DFT results

- ordered Hf₀.₅Ti₀.₅NbO₄ (C2, #5), point defect V_O⁰ (next to 2 Nb and 1 Ti), 36-atom simulation cell, with respect to the elemental phases: HSE (remark: doubtful: it includes the strain energy of another functional's geometry) defect formation energy 4.84 eV
- LaRh2Zn3 (P6/mmm), neutral Rh-on-Zn antisite, 36-atom cell, from the pure elements: r2SCAN+SOC (remark: doubtful: it includes the strain energy of another functional's geometry) defect formation energy 0.31 eV
- ordered AlAs₀.₅Sb₀.₅ (Pmc2₁, #26), point defect V_As⁰, 64-atom simulation cell, with respect to the elemental phases: DFT-LDA (remark: doubtful: it includes the strain energy of another functional's geometry) defect formation energy 4.06 eV
- V12Ga3Sn (Pmmm), neutral V-on-Ga antisite (site 2 of 2), 32-atom cell, from the pure elements: r2SCAN+SOC defect formation energy 0.51 eV